First-principles data

When Zr2Mn (I4/mmm) is calculated with MACE-MPA-0 (machine-learned potential), the G_Hill is 28.66 GPa, the Young's modulus (Voigt–Reuss–Hill average) is 78.16 GPa, the elastic constant C11 is 202.5 GPa, the elastic constant C12 is 61.51 GPa, the elastic constant C13 is 72.41 GPa and the elastic constant C33 is 96.49 GPa.
When Cu5Ag4Co3 (P3m1, #156) is calculated with SevenNet-0 (machine-learned potential), the G_Hill is 33.84 GPa, the Young's modulus (Voigt–Reuss–Hill average) is 92.29 GPa, the elastic constant C11 is 190.0 GPa, the elastic constant C12 is 127.1 GPa, the elastic constant C13 is 60.23 GPa and the elastic constant C33 is 162.2 GPa.